Simulation summary

Formula  Symmetry  Functional  Remark  Magnetization M [μB per atom]
chalcopyrite-ordered Ga₂SbAs  -  HSEsol  -  0.00
La₄Sb₂O₉  P1  r2SCANh  -  0.00
CaAu₄Ge₂  C2/m  r2SCAN  -  0.00
Sc₄O  Cmce  r2SCAN+rVV10  the magnetic order is undecided  0.50
NaV2O4  Pmmn  HSE06  the magnetic order is undecided  0.43
hexagonal YGaO₃  P6₃cm  r2SCAN+rVV10  -  0.00
β-platinum dioxide  -  r2SCAN  -  0.00
Li2Er2B2TeO10  P21/c  r2SCAN  4f moments left out  0.00
Cu₂HgO₄  P2₁/c  r2SCAN  -  0.00
β-MnS  F-43m  r2SCAN+rVV10  -  0.00
SmPdAl  Pnma  r2SCAN  4f moments left out  0.00
ErUPt₆  P4/mmm  r2SCAN+rVV10  4f moments left out; the magnetic order is undecided  0.00
SrPd₅  P6/mmm  vdW-DF-cx  -  0.00
CdIn4As4Se  R3m  r2SCAN+rVV10  -  0.00
MgGa₂Te₄  I4̄  r2SCAN+rVV10  -  0.00
TiMo₃Mn₂B₄  Amm2  r2SCAN  -  0.00
NiVO4  C2/m  r2SCAN  the magnetic order is undecided  0.17
Na₄Mn₃Sb₂O₁₀  P1̄  r2SCAN+U  the magnetic order is undecided  0.26
Y4ZrN5  I4/mmm  r2SCAN  -  0.00
Rb₂Te₂  P6̄2m  r2SCAN+rVV10  -  0.00
α-BiB3O6  C2  r2SCAN  -  0.00
PaTaO₅  Pbcm  r2SCAN  -  0.00
BaZnS2  Pnma  r2SCAN+rVV10  -  0.00
CuHg₂BS₄  I4̄  r2SCAN+D4  -  0.00